## Si0.5Ge0.5(100)-(2×1), with one Cl on each dimer atom, etch step (*Ge)(*Si)SiCl2 + Cl(g) → (*Si)SiCl3 + *Ge• (Cl• breaking the Si-Ge back bond, from the Si side; once the site has reacted with 1 Cl2), 1.22 nm² cell
r²SCAN+rVV10 results
remark: this method missed its lab check on barriers; includes the strain of a crowded layer; its electronic state is in doubt; one random arrangement of the alloy; semilocal DFT tends to lower or remove radicals' barriers; the saddle covers only a later part of the step; without the halogen atom's spin-orbit coupling
transition-state energy vs. reactants at infinite separation: -1.57 eV